Computed values

Calculations on Ge1 Ru2 Sn1 (No. 123) with DFT (r2SCAN) yield a resistivity–mean free path product in the basal plane of 17.97 10⁻¹⁶ Ω m² and a product of resistivity and electron mean free path along the c direction of 20.84 10⁻¹⁶ Ω m².
With r2SCAN+D3(BJ), we obtain for VW3 (P4/mmm) a resistivity–mean free path product in the basal plane of 10.72 10⁻¹⁶ Ω m², a product of resistivity and electron mean free path along the c direction of 10.11 10⁻¹⁶ Ω m² and a total-energy difference E − E_Fm-3m of 12.20 meV per atom.
Calculations on B2 Co2 Mg1 (No. 139) with DFT (PBEsol) yield a resistivity–mean free path product in the basal plane of 16.02 10⁻¹⁶ Ω m², a product of resistivity and electron mean free path along the c direction of 43.44 10⁻¹⁶ Ω m², a polycrystalline Poisson's ratio ν (Hill average) of 0.256, a longitudinal sound velocity v_l (polycrystalline) of 7.852 km/s, a transverse sound velocity v_t of the polycrystalline aggregate of 4.494 km/s and a θ_D from the mean sound velocity of 700.6 K.
With DFT (r2SCAN), we obtain for MgLaCuAu (R3m) (on the lattice of MgLaPtAu) a resistivity–mean free path product in the basal plane of 9.964 10⁻¹⁶ Ω m² and a product of resistivity and electron mean free path along the c direction of 23.62 10⁻¹⁶ Ω m².
With DFT (PBEsol), we obtain for Co2 Nb1 Si2 (No. 139) a resistivity–mean free path product in the basal plane of 17.06 10⁻¹⁶ Ω m², a product of resistivity and electron mean free path along the c direction of 7.809 10⁻¹⁶ Ω m², a polycrystalline Poisson's ratio ν (Hill average) of 0.276, a longitudinal sound velocity v_l (polycrystalline) of 7.309 km/s, a transverse sound velocity v_t of the polycrystalline aggregate of 4.065 km/s and a θ_D from the mean sound velocity of 581.1 K.
Calculations on Ni3Ga (I4/mmm) with SG4 yield a resistivity–mean free path product in the basal plane of 10.25 10⁻¹⁶ Ω m² and a product of resistivity and electron mean free path along the c direction of 6.107 10⁻¹⁶ Ω m².
With DFT (r2SCAN), we obtain for Hf1 N1 Ta1 (No. 156) (on the lattice of HfZrN) a resistivity–mean free path product in the basal plane of 30.08 10⁻¹⁶ Ω m² and a product of resistivity and electron mean free path along the c direction of 22.06 10⁻¹⁶ Ω m².
Calculations on Y2TeSe (P4mm) with DFT (r2SCAN) yield a resistivity–mean free path product in the basal plane of 15.49 10⁻¹⁶ Ω m² and a product of resistivity and electron mean free path along the c direction of 36.38 10⁻¹⁶ Ω m².
With DFT (r2SCAN), we obtain for Cu1 La1 Sb1 (No. 187) (on the lattice of LaPtSb) a resistivity–mean free path product in the basal plane of 18.23 10⁻¹⁶ Ω m² and a product of resistivity and electron mean free path along the c direction of 17.01 10⁻¹⁶ Ω m².
Calculations on Sr4ZnIn (P4/mmm) with DFT (PBEsol) yield a resistivity–mean free path product in the basal plane of 20.92 10⁻¹⁶ Ω m², a product of resistivity and electron mean free path along the c direction of 30.79 10⁻¹⁶ Ω m², a polycrystalline Poisson's ratio ν (Hill average) of 0.210, a longitudinal sound velocity v_l (polycrystalline) of 3.135 km/s, a transverse sound velocity v_t of the polycrystalline aggregate of 1.899 km/s and a θ_D from the mean sound velocity of 187.5 K.
Calculations on Pd1 Pt1 Rh2 (No. 119) with DFT (r2SCAN) yield a resistivity–mean free path product in the basal plane of 4.448 10⁻¹⁶ Ω m² and a product of resistivity and electron mean free path along the c direction of 6.564 10⁻¹⁶ Ω m².
Calculations on BaMgPt2Si (I-4m2) with DFT (PBEsol) yield a resistivity–mean free path product in the basal plane of 10.54 10⁻¹⁶ Ω m², a product of resistivity and electron mean free path along the c direction of 26.01 10⁻¹⁶ Ω m², a polycrystalline Poisson's ratio ν (Hill average) of 0.388, a longitudinal sound velocity v_l (polycrystalline) of 3.576 km/s, a transverse sound velocity v_t of the polycrystalline aggregate of 1.531 km/s and a θ_D from the mean sound velocity of 188.1 K.
Calculations on Al1 Cu1 Rh2 (No. 123) (on the lattice of Ni2CuAl) with r2SCAN+rVV10 yield a resistivity–mean free path product in the basal plane of 5.802 10⁻¹⁶ Ω m² and a product of resistivity and electron mean free path along the c direction of 6.323 10⁻¹⁶ Ω m².
Calculations on N2 Y1 Zr1 (No. 166) with DFT (r2SCAN) yield a resistivity–mean free path product in the basal plane of 12.29 10⁻¹⁶ Ω m² and a product of resistivity and electron mean free path along the c direction of 11.25 10⁻¹⁶ Ω m².
With DFT (PBEsol), we obtain for Pt5 W1 (No. 155) a resistivity–mean free path product in the basal plane of 12.40 10⁻¹⁶ Ω m², a polycrystalline Poisson's ratio ν (Hill average) of 0.360, a longitudinal sound velocity v_l (polycrystalline) of 4.518 km/s, a transverse sound velocity v_t of the polycrystalline aggregate of 2.115 km/s and a θ_D from the mean sound velocity of 287.3 K.
With BEEF-vdW, we obtain for Ga1 Zr1 (No. 123) (on the lattice of ZrAl) a resistivity–mean free path product in the basal plane of 8.338 10⁻¹⁶ Ω m² and a product of resistivity and electron mean free path along the c direction of 14.68 10⁻¹⁶ Ω m².
With DFT (PBEsol), we obtain for Au1 La1 Si1 (No. 194) a resistivity–mean free path product in the basal plane of 28.13 10⁻¹⁶ Ω m², a product of resistivity and electron mean free path along the c direction of 78.80 10⁻¹⁶ Ω m², a polycrystalline Poisson's ratio ν (Hill average) of 0.300, a longitudinal sound velocity v_l (polycrystalline) of 4.193 km/s, a transverse sound velocity v_t of the polycrystalline aggregate of 2.240 km/s and a θ_D from the mean sound velocity of 263.4 K.
Calculations on Sc2TeSe (P-6m2) (+4.5% uniaxial strain along [0001]) with DFT (r2SCAN) yield a resistivity–mean free path product in the basal plane of 22.59 10⁻¹⁶ Ω m², a product of resistivity and electron mean free path along the c direction of 16.18 10⁻¹⁶ Ω m², a strain-induced change in total energy of 12.41 meV per atom and a tension-positive uniaxial stress of 3.747 GPa.
Calculations on Ge1 Ti1 Zn1 (No. 187) with optPBE-vdW yield a resistivity–mean free path product in the basal plane of 15.32 10⁻¹⁶ Ω m² and a product of resistivity and electron mean free path along the c direction of 9.637 10⁻¹⁶ Ω m².
Calculations on AuAs (I4/mmm) (on the lattice of AuSb) with DFT (r2SCAN) yield a resistivity–mean free path product in the basal plane of 8.280 10⁻¹⁶ Ω m² and a product of resistivity and electron mean free path along the c direction of 107.3 10⁻¹⁶ Ω m².
With DFT (r2SCAN), we obtain for Co1 Ni1 Sn2 (No. 164) a resistivity–mean free path product in the basal plane of 7.334 10⁻¹⁶ Ω m² and a product of resistivity and electron mean free path along the c direction of 14.16 10⁻¹⁶ Ω m².
Calculations on Mo4WRu (P4/mmm) with DFT (PBEsol) yield a resistivity–mean free path product in the basal plane of 7.605 10⁻¹⁶ Ω m², a product of resistivity and electron mean free path along the c direction of 12.95 10⁻¹⁶ Ω m², a polycrystalline Poisson's ratio ν (Hill average) of 0.329, a longitudinal sound velocity v_l (polycrystalline) of 6.000 km/s, a transverse sound velocity v_t of the polycrystalline aggregate of 3.031 km/s and a θ_D from the mean sound velocity of 409.0 K.
With DFT (PBEsol), we obtain for nickel disilicide (NiSi2) (No. 225) (+3.6% biaxial strain in the (111) plane, other dimensions held) a resistivity–mean free path product in the basal plane of 11.38 10⁻¹⁶ Ω m², a product of resistivity and electron mean free path along the c direction of 13.64 10⁻¹⁶ Ω m², a strain-induced change in total energy of 34.74 meV per atom and an average in-plane normal stress (+ tensile, − compressive) of 10.94 GPa.
With DFT (r2SCAN), we obtain for La3 Zn1 (No. 123) a resistivity–mean free path product in the basal plane of 11.23 10⁻¹⁶ Ω m² and a product of resistivity and electron mean free path along the c direction of 14.59 10⁻¹⁶ Ω m².